Calculated properties

Task: estimate the HSE06 hybrid DFT result for Ti substituting for Hf in Hf2ZrNi [P4/mmm] (1 in 16).
Answer: density of states within about 0.4 eV of the Fermi level 0.774 states/eV per atom

Task: estimate the DFT-LDA result for Fe5Ni3 [R3m].
Answer: density of states within about 0.4 eV of the Fermi level 1.500 states/eV per atom, spin polarisation near the Fermi level -20.12 % and largest spin moment on one atom 2.440 μB

Task: estimate the PBEsol+SOC result for O_P (6-fold site) in MgFe6P4 [P-6m2, No. 187] (1-in-12 replacement) (remark: doubtful: the cells may be in different spin or electronic states, so their differences needn't come from the stated change).
Answer: density of states within about 0.4 eV of the Fermi level 0.925 states/eV per atom, net spin moment of the cell 19.27 μB and largest spin moment on one atom 2.100 μB

Q: What does optB88-vdW give for Si substituting for Al in Pt2CuAl [P4/mmm] (12.5% Si) (remark: doubtful: the k-mesh, or the interpolation on it, may be too coarse)?
A: The density of states within about 0.4 eV of the Fermi level is 0.209 states/eV per atom.

Q: What does HSE06 hybrid DFT give for Ga_i× in SrRh4Ga6 [P-6m2, No. 187] (33-site supercell)?
A: The density of states within about 0.4 eV of the Fermi level is 0.324 states/eV per atom.

Q: What does DFT (PBEsol) give for Al_Zn (next to 4 Pt and 4 Zn) in ZrPtZn2 [F-43m, No. 216] (1-in-16 replacement)?
A: The density of states within about 0.4 eV of the Fermi level is 0.314 states/eV per atom.

Q: What does HISS give for ZnNi2Se4 [I41/amd, No. 141]?
A: The density of states within about 0.4 eV of the Fermi level is 0.474 states/eV per atom.

Task: estimate the HSE06 hybrid DFT result for Pd3Sb2 [Ibam, No. 72].
Answer: density of states within about 0.4 eV of the Fermi level 0.316 states/eV per atom

Q: What does SG4 give for TaNb5Mo6 [C2/m, No. 12]?
A: The density of states within about 0.4 eV of the Fermi level is 0.727 states/eV per atom.

Task: estimate the HSE06 hybrid DFT result for Pd6CuGa [P4/mmm].
Answer: density of states within about 0.4 eV of the Fermi level 0.653 states/eV per atom

Q: What does OFR2 give for V_Cu× in ScCu2Al3 [P6/mmm, No. 191] (36-site supercell)?
A: The density of states within about 0.4 eV of the Fermi level is 0.306 states/eV per atom.

Q: What does r2SCAN meta-GGA give for Cu_Pd (next to 6 Au and 6 Pd) in Pd5Au6 [C2/m, No. 12] (1-in-15 replacement)?
A: The density of states within about 0.4 eV of the Fermi level is 0.634 states/eV per atom.